At the vdW-DF2 level, CeSF (space group P4/nmm) shows a calculated band gap of 0.00 eV. When it is measured, the optical gap is 2.3 eV (tetragonal, PbFCl type, diffuse reflectance).